Calculated properties

- Pb3O4 (Pbam), +0.5% uniaxial strain along [100]: PBEsol directionally averaged hole effective mass (harmonic mean) 0.442 m_0, strain energy per atom 0.073 meV per atom, axial stress under uniaxial loading (tensile positive) 0.281 GPa
- rhombohedral LiCoSi2O6 (#146): GW (G0W0@HSE06) calculated minimum direct band gap 5.759 eV
- tetragonal V2MnPd9 (#123): PBEsol polycrystalline transverse sound velocity 2.907 km s⁻¹, elastic Debye temperature θD 399.7 K
- cubic NaRa2ReO6 (#225): PBEsol K0 89 GPa